crystal, space group, method, shear modulus G [GPa], Young's modulus (Y) [GPa], Poisson's coefficient ν, density ρ [g cm⁻³], bulk modulus [GPa], universal elastic anisotropy (AU), measured
tetragonal Sr-Zn-In-Sn compound Sr₂Zn₃InSn₄, "P-4m2, No. 115", r2SCAN, 14.5, 39.7, 0.37, 6.18, 49.9, 12, -
orthorhombic Ta-Ni-Ru-Pt compound TaNiRuPt, "Pmmm, No. 47", r2SCAN, 142, 363, 0.28, 15.8, 273, 0.46, -
cubic Ta-Pt-In compound Ta₆PtIn, "Pm-3, No. 200", r2SCAN, 87.8, 231, 0.32, 16.2, 209, 0.53, -
tetragonal Hf-Zr-Al compound HfZr₁₂Al₃, "P4/mmm, No. 123", r2SCAN, 48.9, 126, 0.29, 6.51, 97.5, 0.98, -
monoclinic Ba₃Zn₂P₄ (barium zinc phosphide), "C2/m, No. 12", r2SCAN+rVV10, 32.5, 80.6, 0.24, 4.82, 51.7, 0.36, -
CaY2Se4, Imma, r2SCAN+rVV10, 32.7, 79.9, 0.22, 4.54, 47.9, 0.32, CaY2Se4 (Yb3Se4 type): density 4.47 g/cm³ (X-ray)
TlAlMo2O8, P-3m1, r2SCAN, 28.3, 70.2, 0.24, 4.63, 34.6, 1.5, -
triclinic NH₄V₃O₇, "P-1, No. 2", r2SCAN+U+rVV10, 41.4, 106, 0.28, 3.24, 68.5, 1.4, -
hexagonal Hf₂CAs, "P6₃/mmc, No. 194", r2SCAN, 120, 295, 0.23, 11.6, 180, 0.25, -
tetragonal osmium tetroxide, "I-42m, No. 121", r2SCAN+rVV10, 11.1, 27.1, 0.22, 5.61, 15.7, 0.54, OsO4 (C2/c): density 5.1 g/cm³
orthorhombic Sr-Al-Sn compound Sr₄AlSn₃, "Pmm2, No. 25", r2SCAN, 25.1, 61.0, 0.21, 4.41, 35.5, 0.19, -
tetragonal Ti-Nb-Ga compound TiNbGa₆, "P4/mmm, No. 123", r2SCAN, 94.7, 227, 0.20, 7.46, 125, 0.19, -
triclinic C₄H₂₀MnN₄O₁₈V₆, "P-1, No. 2", r2SCAN+U+rVV10, 19.3, 48.9, 0.27, 2.51, 33.0, 0.78, -
tetragonal BiNiRhO₆ (bismuth nickel rhodium oxide), "P4₂nm, No. 102", r2SCAN+U, 73.4, 193, 0.32, 7.51, 170, 2.5, -
tetragonal Ba-La-Pt compound BaLaPt₂, "P4/mmm, No. 123", r2SCAN, 20.9, 56.7, 0.35, 10.5, 65.1, 1.1, -
monoclinic C₈H₁₃NO₆, "P2₁, No. 4", r2SCAN+rVV10, 7.3, 19.1, 0.31, 1.68, 15.9, 1.3, -